Simulation summary

PBEsol+D3 gives the (001) surface of CaAuBiSe3 (P21/m) (9.5 Å film) an electron affinity of 4.71 eV.
r2SCAN meta-GGA predicts that an orthorhombic MgInBr3(010) slab (No. 62) (5.9 Å slab) has an electron affinity of 2.76 eV.
TM predicts that a monoclinic PbO2(001) slab (No. 12) (8.4 Å slab) has an electron affinity of 7.08 eV.
HSE06 hybrid DFT gives a trigonal Cs3Cl2Br(11-20) slab (No. 164) (12.4 Å slab) an electron affinity of 1.10 eV.